| Crystal | Symmetry | System | Functional | Remark | Principal ¹³C hyperfine value (smallest in size) [MHz] | Principal ¹³C hyperfine value (middle in size) [MHz] | Principal ¹³C hyperfine value (largest in size) [MHz] | Core-polarization part of the isotropic ¹³C hyperfine coupling [MHz] |
|---|---|---|---|---|---|---|---|---|
| C | Fd-3m | Be on C's site next to Mg on C's site, charge -1, spin 1/2, about Cs symmetry, nucleus: C with 4 C at 1.49 to 1.55 Å, 1.49 Å from the atom with the most spin | hybrid DFT (HSE06) | - | -15.6 | -17.9 | -19.3 | 1.62 |
| 4H-SiC | P63mc | Cl on C's site next to Mg on Si's site, 4H polytype, charge 0, spin 1/2, on the hexagonal site of C and the quasi-cubic site of Si, about C1 symmetry, nucleus: C with 4 Si at 1.85 to 1.90 Å, 4.36 Å from the atom with the most spin | hybrid DFT (HSE06) | - | 26.2 | 26.4 | 29.5 | -0.28 |
| corundum (Al2O3) | - | C–La complex (C_{Al}–La_{Al}), charge -2, spin 1/2, about C1 symmetry, nucleus: C with 2 O at 1.41 to 1.43 Å, 1 Al at 2.11 Å and 1 La at 2.78 Å, part of the defect and with the most spin | hybrid DFT (HSE06) | - | 159 | 163 | 414 | -91.4 |
| beta-Ga2O3 | C2/m | interstitial C, charge +1, spin 1/2, about C1 symmetry, nucleus: C with 2 O at 1.34 to 1.40 Å and 1 Ga at 1.89 Å, part of the defect and with the most spin | hybrid DFT (HSE06) | this charge is never the stable one | 37.6 | 39.3 | 260 | -84.8 |
| monoclinic HfO2 | - | C–Sc complex (C_{O}–Sc_{Hf}), charge +2, spin 1/2, on the O site with 3 Hf at a mean 2.08 Å, about C1 symmetry, nucleus: C with 2 O at 1.37 to 1.42 Å, 2 Hf at 2.29 to 2.44 Å and 1 Sc at 2.65 Å, part of the defect and with the most spin | hybrid DFT (HSE06) | - | 21.1 | 23.9 | 200 | -65.5 |